First-principles data

formula & space group & case & functional & remark & result \\
\hline
InBNSb(112̄0) & #156 & 5.4 Å slab & PBEsol & - & density of electronic states g(E) within roughly 0.2 eV on either side of the Fermi level 0.218 states/eV per atom \\
B11 AgTi(110) & #129 & 4.1 Å slab & LDA & - & density of electronic states g(E) within roughly 0.2 eV on either side of the Fermi level 1.251 states/eV per atom \\
Ru5Si3 & Pbam & (100) surface, 10.4 Å film & LDA & - & density of electronic states g(E) within roughly 0.2 eV on either side of the Fermi level 0.882 states/eV per atom \\
L12 Pd₃La & #221 & - & r2SCAN & - & density of electronic states g(E) within roughly 0.2 eV on either side of the Fermi level 0.228 states/eV per atom; Fermi-surface average of v_F 7.976 10⁵ m/s \\
SnSTe & P3m1 & sheet, 2 layers & PBEsol+D3 & - & density of electronic states g(E) within roughly 0.2 eV on either side of the Fermi level 0.349 states/eV per atom \\
AgAl & - & (11-20) film, about 9 Å thick & PBE+D3(BJ) & doubtful & density of electronic states g(E) within roughly 0.2 eV on either side of the Fermi level 0.436 states/eV per atom \\
InAlAsSb & R3m & - & revPBE+D3 & doubtful & density of electronic states g(E) within roughly 0.2 eV on either side of the Fermi level 0.029 states/eV per atom \\
Ti₂CN(112̄0) & #166 & 4.5 Å slab & PBEsol & - & density of electronic states g(E) within roughly 0.2 eV on either side of the Fermi level 0.416 states/eV per atom \\